The reaction SiH2Cl2 → SiH2Cl* + Cl* on OH-terminated amorphous Al2O3 (7.2 OH nm⁻²) (lateral cell area: 1.11 nm²) was studied in rev-vdW-DF2//r2SCAN+rVV10 (remark: not checked against measurements; a product has no bond to the surface, and might desorb; one patch of a glass that a learned potential made; other bonds change too; the slab has a lower form), where its ΔE_rxn (separated reactants → adsorbed products) equals -0.71 eV. Within r2SCAN with semicore states, an O atom (bonded to 2 In, 1 Ga and 1 Zn at 2.02 to 2.30 Å) in low-density a-InGaZnO4 model with ρ = 4.75 g·cm⁻³ (defect-free, melt-quenched sample 6) (remark: such values missed their lab check; a learned potential made the glass; the sign means little, as η is near 1) is found to have a ¹⁷O quadrupolar coupling constant C_Q of -2.53 MHz. An In atom (bonded to 5 O; to 6 O without the defect; 2.27 Å from the defect) at an O vacancy (charge +2; the missing O was bonded to 2 In, 1 Ga and 1 Zn; nearest metals Zn at 2.0 Å, In at 2.3 Å, In at 2.4 Å, Ga at 2.5 Å and Ga at 2.7 Å) in amorphous multicomponent oxide with In, Ga and Zn cations in a mole ratio of 4:2:3 was studied in r²SCAN (remark: not checked against measurements; a learned potential made the glass; without the cell's charged background, about 0.2 eV higher per unit of positive charge; with the core hole its sign may differ), where its initial-state contribution to the In 1s binding energy shift from the average over In atoms in the defect-free film equals 0.39 eV and its initial-state chemical shift of the In 1s XPS binding energy from the same atom's defect-free value equals 0.33 eV. the elementary step SiF4* + * → SiF3* + F* on Ir(211) was studied in rev-vdW-DF2 (remark: not checked against measurements), where its reaction energy E_rxn, non-interacting separate adsorbates equals -0.21 eV. A Ga atom (bonded to 6 O; to 5 O without the defect; 3.78 Å from the defect) at an O vacancy holding two H (charge 0; as two H on metals; the missing O was bonded to 3 Ga; nearest metals Ga at 1.7 Å, Ga at 1.9 Å, Ga at 2.1 Å, Ga at 2.9 Å and Ga at 3.2 Å) in a-Ga2O3 was studied in r²SCAN (remark: such values missed their lab check; a learned potential made the glass), where its C_Q (e²qQ/h) of ⁷¹Ga equals 22.0 MHz and its quadrupolar asymmetry parameter η_Q equals 0.11. Within r2SCAN-D4//ωB97X-D3(BJ), the gas-phase reaction HfCp2Cl2 + HOSiH2OSiH2OH → Hf(OSiH2OSiH2OH)CpCl2 + CpH (second reactant: a molecular model of a pair of neighbouring silanols; surface modeled: silica) (remark: not checked against measurements) is found to have a ΔH_r(T = 298 K) of -40.5 kJ/mol. Within HSE, a pair made of the N vacancy and the Si vacancy in beta-trisilicon tetranitride in No. 176 (charge 0, spin 1/2, on the N site with 3 Si at a mean 1.73 Å, about Cs symmetry, nucleus: N with 2 Si at 1.71 Å, with the most spin) is found to have a smallest-magnitude principal value of the ¹⁴N hyperfine tensor of 2.95 MHz, an intermediate-magnitude principal value of the ¹⁴N hyperfine tensor of 3.87 MHz, an A(¹⁴N) principal value (largest in magnitude) of 111 MHz and a core spin-polarisation contribution to the ¹⁴N Fermi contact term of -35.6 MHz. gaseous VMe4 (name: tetramethylvanadium) was studied in ωB97M-V//ωB97X-D3(BJ), where its V 3d weight in the hole orbital created by vertical ionization equals 92 %, its H 1s weight in the hole orbital created by vertical ionization equals 6 % and its RMS radius of the orbital vacated by vertical ionization equals 1.1 Å. SiBr3N(CH3)2_ads → SiBr2N(CH3)2_ads + Br_ads on silicon-terminated NbSi2(10-12) was studied in harmonic transition-state theory on r2SCAN+rVV10//rev-vdW-DF2 (remark: the same calculation in rev-vdW-DF2 missed its lab check on barriers), where its log10(k_f/s⁻¹) at 200 °C equals 8.6, its log10(k_f/s⁻¹) at 300 °C equals 9.4, its log10(k_f/s⁻¹) at 400 °C equals 10.0, its log10(k_rev/s⁻¹) at 300 °C, per site at unit coverages equals -5.5 and its log10 of the reaction probability per incident gas molecule at 300 °C equals -2.4. a substrate-free Hf0.5Zr0.5O2 film 8 cation layers thick, cut parallel to the (011) plane of the monoclinic P21/c crystal (alternating Hf and Zr planes, 2×1 supercell, clean surfaces) was studied in one-shot HSE06 on r2SCAN+rVV10 orbitals and geometries (remark: not checked against measurements; the k-mesh can miss a band edge), where its bulk-referenced electron affinity (average of the two surfaces) equals 1.60 eV. Cu on the Ti site in anatase titanium(IV) oxide (q = -1, S = 1, ~D_2d) was studied in DD-PBE0 on HSE06 geometries, where its sum of Cu atomic spin populations equals 1.04 electrons, its sum of O atomic spin populations equals 0.90 electrons and its sum of Ti atomic spin populations equals 0.05 electrons. An I atom (in HfI3; bonded to Hf, and to Hf of the surface; accepting 2 H bonds from O; one of 2 alike) of the adsorbed product of the step O-H* + HfI4 → O-HfI3* + HI on OH-terminated m-HfO2(-111) (terminal OH: 2.3 nm⁻², bridging OH: 2.3 nm⁻²) (coverage = 0.76/nm2) was studied in r2SCAN+rVV10 (remark: the product may have lower forms), where its length of the I–Hf bond equals 2.97 Å, its adsorbate–surface I–Hf bond length equals 3.29 Å, its minimum H-to-acceptor distance in H-bonds accepted from oxygen donors equals 2.71 Å and its perpendicular height above the outermost heavy atom of the adsorbate-free substrate equals 1.4 Å. Within HSE06 on r2SCAN+rVV10 geometries, the tetragonal (P42/nmc) phase of HfO2 doped with Pb on 9.38% of cation sites, with 4.69% of the O sites vacant for charge compensation (zero stress, one Hf29Pb3O61 special quasirandom structure (SQS)) (remark: not checked against measurements; the tetragonal cell is distorted, and is tetragonal only on average) is found to have a theoretical band gap E_g (counting any defect levels) of 4.33 eV. Within r2SCAN+rVV10 on rescaled PBEsol geometries, the step along [-12-10] on the (10-10) surface of elemental ruthenium in No. 194 (single-height step modelled by the stepped (30-31) surface without reconstruction, terraces 12.7 Å across ending in two closely spaced planes, edge termination most favoured by PBEsol, whose most undercoordinated atom is 8-coordinate Ru) (remark: this method missed its lab check) is found to have an energy to form one repeat length of step edge of 291 meV and a formation energy per unit length of step edge of 107.9 meV/Å. Within rev-vdW-DF2, the elementary step SiHF2* + * → SiF2* + H* on Mo(111) (remark: not checked against measurements) is found to have a reaction energy E_rxn, non-interacting separate adsorbates of -0.12 eV. Within HSE06 on r2SCAN+rVV10 geometries, monoclinic (P21/c) Hf0.5Zr0.5O2 with Cd on 3.12% of the cation sites and compensating vacancies on 1.56% of the O sites (stress-free, one quasi-random Zr16Hf15CdO63 cell) (remark: not checked against measurements) is found to have a theoretical band gap E_g (counting any defect levels) of 5.08 eV. the C54 TiSi2(001) / 7 atomic planes of N-terminated rock-salt TiN(111) / bcc Mo(110) junction (bottom/middle/top, coincidence cell of 7:18:20 surface cells, strained by ≤ 3.1%, close-packed rows at 15° (middle vs bottom) and 0° (top vs middle), c > b > a) was studied in LAK + Landauer transport (remark: the same calculation in r2SCAN missed its lab check on sharp joins of pure metals; an idealized interface; may not be converged; a lower structure may exist), where its areal resistance equals 3.95 fΩ m², its average reflected fraction of electrons incident from the lower TiSi2 crystal equals 64.2 %, its mean electron reflectivity seen from the upper Mo equals 83.3 % and its Landauer–Büttiker conductance per unit area equals 0.1868 ×10¹⁵ S/m². Within PBEsol (partly with r2SCAN force constants) + T-matrix and Boltzmann transport, substitutional Li in germanium (charge state -1, 2 unpaired electrons, free-carrier scattering neglected) (remark: the same calculation in r2SCAN missed its lab check on dopants that give free carriers; leaves out scattering by the defect's spin or reorientation; rough, as it's largely extrapolated to long waves; rough, as its electronic state depends on the k-points; the host's gap nearly or wholly closes in this functional; rough, as an atom is too loosely held to be harmonic) is found to have a lattice thermal conductivity (LTC) with 1 × 10^21 defects/cm^3 at T = 300 K of 6.21 W/m·K. the reaction SiH2I2* → SiH2I* + I* on Si-terminated tetragonal MoSi2(112) precovered with 16.9 Si per nm² (1.24 nm² cell) was studied in rev-vdW-DF2 (remark: not checked against measurements; the surface itself rearranges; the layer rearranges into a lower form than its reference; the layer has a lower arrangement that the search missed), where its reaction energy E_rxn, non-interacting separate adsorbates equals -1.45 eV. Within PBEsol (partly with r2SCAN force constants) + T-matrix and Boltzmann transport, substitutional Sc in carbon in No. 227 (q = -1, defect density 1×10²⁰ cm⁻³, without phonon-carrier scattering) (remark: the same calculation in r2SCAN missed its lab check on dopants that give free carriers; from a small supercell, whose images affect the defect strongly) is found to have a ⟨τ_ph-def⁻¹⟩ at 4 THz (mass difference only) of 0.40 ns⁻¹, a ⟨τ_ph-def⁻¹⟩ at 6 THz (mass difference only) of 2.8 ns⁻¹, a ⟨τ_ph-def⁻¹⟩ at 8 THz (mass difference only) of 14 ns⁻¹, a ⟨τ_ph-def⁻¹⟩ at 12 THz (mass difference only) of 260 ns⁻¹, a ⟨τ_ph-def⁻¹⟩ at 16 THz (mass difference only) of 99 ns⁻¹ and a ⟨τ_ph-def⁻¹⟩ at 24 THz (mass difference only) of 73 ns⁻¹. An interstitial Br atom in copper dialuminide in No. 140 (most stable site, Br next to 4 Al and 4 Cu, host Al displaced off the lattice sites, Br taken from Br2 gas) was studied in RPBE on rescaled r2SCAN geometries (remark: not checked against measurements; the small cell strains the interstitial, raising its energy), where its solution energy without ZPE correction equals 2.47 eV and its solution energy E_sol with r²SCAN ZPE equals 2.49 eV. Within rev-vdW-DF2//r2SCAN+rVV10, the reaction H* + H* → H2(g) (recombinative desorption) at the two atoms of one dimer (Si-H and Si-H) on otherwise clean Si(001)-2×1 with one Sn atom replacing the atom at the nearest equivalent top site not bonded to the site (2.36 nm² slab cell) (remark: r2SCAN+rVV10 missed its lab check on barriers) is found to have an E_act of 2.30 eV and a reverse reaction barrier relative to the adsorbed product state of 0.61 eV. gaseous P(CF3)⁻ (anion of: (trifluoromethyl)phosphorus) was studied in ωB97M-V//ωB97X-D3(BJ), where its spin multiplicity of the ground state equals 2. Within LAK with a full core hole on r2SCAN geometries, an O atom (neighbours Zn at 1.93 Å (which has 4 O), Zn at 1.94 Å (4 O), Zn at 2.05 Å (4 O), In at 2.26 Å (5 O)) in In-Zn-O in the amorphous phase (In:Zn at. ratio 1:3) (defect-free, melt-quenched sample 1, broadened by 1 eV, energy scale aligned to the experimental peak of ZnO) (remark: such values missed their lab check; a learned potential made the glass) is found to have an O K-edge onset energy (σ = 0.25 Mb) of 531.84 eV, an O K-edge XAS intensity-weighted average energy (IWAE, 528–548 eV) of 538.85 eV, a X-ray absorption peak energy E_p (O K edge, 1st of 4 peaks) of 535.7 eV, an energy position of oxygen K-edge XANES peak 2 of 4 of 537.3 eV, an energy of the 3rd of 4 absorption maxima at the oxygen K edge of 541.8 eV and a position of the 4th of 4 absorption peaks at the O K edge of 545.7 eV. Within ωB97M-V//ωB97X-D3(BJ), dissociative electron attachment to gas-phase RuCl(CO)4 producing RuCl(CO)3⁻ and CO (remark: not checked against measurements) is found to have a thermochemical threshold E_th(0 K) of -1.67 eV. Within binary-encounter-Bethe (BEB) theory on Hartree-Fock orbitals with an ωB97M-V threshold, gaseous SnF3 (name: tin trifluoride) (remark: not checked against measurements) is found to have an electron-impact ionization rate constant (Maxwellian EEDF, T_e = 2 eV) of 3.1e-17 m³/s, an electron-impact ionization rate constant (Maxwellian EEDF, T_e = 3 eV) of 3.5e-16 m³/s, an electron-impact ionization rate constant (Maxwellian EEDF, T_e = 5 eV) of 3.4e-15 m³/s and an electron-impact ionization rate constant (Maxwellian EEDF, T_e = 10 eV) of 2.5e-14 m³/s. Within CCSD(T)//ωB97X-D3(BJ), the gas-phase dissociative electron attachment e⁻ + SiCl(NH3) → Si(NH3) + Cl⁻ (remark: not checked against measurements) is found to have a thermochemical threshold E_th(0 K) of 0.70 eV. Within r²SCAN, an In atom (bonded to 6 O; 3.00 Å from the defect) at interstitial H (charge +1; as a hydroxyl; nearest metals In at 2.5 Å, In at 2.6 Å, In at 2.7 Å, In at 2.9 Å and In at 3.0 Å) in In-Zn-O in the amorphous phase (In:Zn at. ratio 5:1) (remark: such values missed their lab check, which had only other elements; a learned potential made the glass) is found to have a C_Q(¹¹⁵In) of 166 MHz and a quadrupolar asymmetry parameter η_Q of 0.67. An O atom (neighbours Ga at 1.85 Å (which has 4 O), Zn at 1.95 Å (4 O), In at 2.24 Å (6 O), In at 2.30 Å (5 O)) in amorphous multicomponent oxide with In, Ga and Zn cations in a mole ratio of 3:1:1 (defect-free, melt-quenched sample 4, broadened by 1 eV, energy scale aligned to the experimental peak of ZnO) was studied in r2SCAN with half a core hole (remark: such values missed their lab check; a learned potential made the glass), where its O K-edge onset energy (σ = 0.25 Mb) equals 532.03 eV, its O K-edge XAS intensity-weighted average energy (IWAE, 528–548 eV) equals 538.94 eV, its X-ray absorption peak energy E_p (O K edge, 1st of 4 peaks) equals 534.8 eV, its energy position of oxygen K-edge XANES peak 2 of 4 equals 537.3 eV, its energy of the 3rd of 4 absorption maxima at the oxygen K edge equals 540.1 eV and its position of the 4th of 4 absorption peaks at the O K edge equals 546.8 eV. splitting of molecularly adsorbed P2 into 2 P adatoms on Al/Ir-terminated IrAl(110) was studied in harmonic transition-state theory on r2SCAN+rVV10//rev-vdW-DF2 (remark: the same calculation in rev-vdW-DF2 missed its lab check on barriers; no saddle, and the path may rise further), where its log10(k_rev/s⁻¹) at 300 °C, per site at unit coverages equals 10.7. Substitutional Tc in elemental silicon (charge 0, spin 1/2, about D2d symmetry, nucleus: Si with 4 Si at 2.35 to 2.36 Å, 3.86 Å from the atom with the most spin, mean of 4 alike) was studied in HSE (remark: the isotropic part lacks core polarization), where its ²⁹Si A-tensor principal component of least magnitude equals -22.2 MHz, its intermediate-magnitude principal value of the ²⁹Si hyperfine tensor equals -22.3 MHz and its ²⁹Si A-tensor eigenvalue of greatest magnitude equals -30.3 MHz. An O atom (bonded to 2 Si at 1.63 to 1.64 Å with an angle of 120°; 1.3 Å into the amorphous SiO2 from the interface) in a stack of amorphous Y2O3/amorphous SiO2 heterostructure was studied in PBEsol ΔSCF on HSE06 geometries (remark: atoms' shifts narrowly missed their lab check; one small model of the interface; includes this model's interface dipole), where its E_B − ⟨E_B⟩ for O 1s (average taken inside the amorphous Y2O3) equals 2.98 eV, its O 1s binding-energy shift in the initial-state approximation, referenced to the mean line inside the amorphous Y2O3 layer equals 1.54 eV and its screening contribution to the O 1s binding energy shift relative to the average in the amorphous Y2O3 interior equals 1.44 eV.